Calculated properties

* clean In-adatom InN(0001)-(2×2) surface, reaction NH2N(CH3)2(g) → NH2* + N(CH3)2* (dissociative adsorption; NH2 goes to the In rest atom and N(CH3)2 to the In adatom) at an adatom and the nearest rest atom (bare In and bare In), lateral cell area of 1.30 nm²: transition-state theory on rev-vdW-DF2//r2SCAN+rVV10 (remark: r2SCAN+rVV10 missed its lab check on barriers; its electronic state is in doubt; the surface has already gained unpaired spins) log₁₀ of the first-order rate constant for reaction from the adsorbed state, in s⁻¹, at 400 °C 8.3, log₁₀ of the first-order rate constant for reaction from the adsorbed state, in s⁻¹, at 550 °C 9.2, log₁₀ of the first-order rate constant for reaction from the adsorbed state, in s⁻¹, at 700 °C 9.9
* amorphous mixed oxide of indium, gallium and zinc in the atomic proportions 3:1:1, O atom (bonded to 2 In and 2 Ga; 2.77 Å from the defect) at an O vacancy holding two H (charge +2; as one H on metal and a hydroxyl; the missing O was bonded to 1 In and 2 Ga; nearest metals Ga at 1.9 Å, Ga at 2.2 Å, In at 2.8 Å, In at 3.4 Å and In at 3.5 Å): HSE06 on r2SCAN geometries (remark: such values missed their lab check; a learned potential made the glass) C_Q(¹⁷O) 2.75 MHz
* monoclinic P21/c Hf0.5Zr0.5O2 co-doped with Al (3.12%) and P (3.12%) on the cation sublattice, σ = 0, single SQS configuration, Hf15Zr15AlPO64: r2SCAN+rVV10 mass per unit volume 7.679 g cm⁻³, effective polar-mode frequency 344 cm^-1
* zb-GaN:Li,Si with Li on 4.17% and Si on 8.33% of cation sites, σ = 0, single SQS configuration, Ga42Si4Li2N48: r2SCAN+rVV10 mean atomic charge of Ga from Bader analysis 1.65 e, mean atomic charge of Li from Bader analysis 0.87 e, mean atomic charge of Si from Bader analysis 3.14 e, mean atomic charge of N from Bader analysis -1.74 e